DFT results

| compound | symmetry | case | method | remark | result |
|---|---|---|---|---|---|
| AlMe3 adsorbed on chlorinated rutile TiO2(110), with 2.6 terminal Cl and 2.6 bridging Cl per nm² | - | adsorbed without dissociation, 0.87/nm² | r2SCAN+rVV10 | at best metastable, as a reacted form is lower in r2SCAN+rVV10 | deformation energy of the surface 1.51 eV; E(adsorbate in adsorbed geometry) − E(relaxed free adsorbate) 2.67 eV; interaction energy between the deformed adsorbate and the deformed surface -5.36 eV; nonlocal dispersion contribution to the adsorption energy -0.41 eV |
| bond scission of adsorbed BCl3 that gives BCl2* and Cl* on ruthenium (0001) | - | - | RPBE//rev-vdW-DF2 | not checked against measurements | energy of reaction with all species adsorbed separately -0.89 eV |
| gas-phase oxidative addition Ir(MeCp) + CH4 → IrH(MeCp)(CH3) | - | - | ωB97X-D3(BJ) | - | 298 K reaction entropy at 1 bar -151.4 J/(mol K); vibrational zero-point term in Δ_rH 1.9 kJ mol⁻¹ |
| amorphous InGaZnO4 | - | Zn atom (neighbours O at 1.94, 1.97 and 2.06 Å; nearest metal Zn at 3.19 Å; 1.72 Å from the defect) at an O vacancy (charge +2; the missing O was bonded to 3 In and 1 Zn; nearest metals Zn at 1.7 Å, In at 2.2 Å, In at 2.3 Å, Ga at 3.1 Å and Ga at 3.3 Å) | HSE06 ΔSCF on r2SCAN geometries | not checked against measurements; a learned potential made the glass; includes a lasting rearrangement of the glass; without the cell's charged background, about 0.2 eV higher per unit of positive charge | Zn 2p binding energy relative to the average for zinc in the defect-free film 1.20 eV |
| gaseous ZrOCl⁻ | - | singlet, anion of: chlorooxozirconium | ωB97X-D3(BJ) | - | zero-point vibrational energy 0.088 eV |
| non-crystalline In–Ga–Zn oxide with [In]:[Ga]:[Zn] = 10:1:1 | - | O atom (neighbours Zn at 1.94 Å (which has 4 O), In at 2.03 Å (4 O), In at 2.03 Å (6 O)), lower-energy rearrangement of defect-free quenched sample 4, with a broadening of 1 eV, photon energies calibrated to the peak measured for ZnO | r2SCAN with a full core hole | not checked against measurements; a learned potential made the glass | maximum cross-section σ_max of the 1st of 2 O K-edge absorption peaks 0.79 Mb; σ_peak (O K-edge, 2nd of 2 peaks) 0.96 Mb |
| free pair of neutral calcium and thallium atoms | - | lowest-energy state found, zero impact parameter, as a function of c.m. collision energy | scalar-relativistic CCSD(T) | not checked against measurements; lacks spin-orbit coupling, which matters here | closest-approach distance at 1 eV 2.487 Å; closest-approach distance at 3 eV 2.179 Å; closest-approach distance at 10 eV 1.820 Å; closest-approach distance at 30 eV 1.491 Å; closest-approach distance at 100 eV 1.155 Å |
| AlRu | Pm-3m | Cl trapped at a vacancy of Al, Cl adjacent to 8 Ru and 6 Al | r2SCAN | not checked against measurements; the lone vacancy reconstructs, with one Ru atom moved from its own site to a site of Al | binding energy of interstitial chlorine to the vacancy excluding ZPE (positive for attraction) 4.17 eV; vacancy trapping energy of interstitial chlorine with zero-point correction (positive when trapping is favorable) 4.21 eV |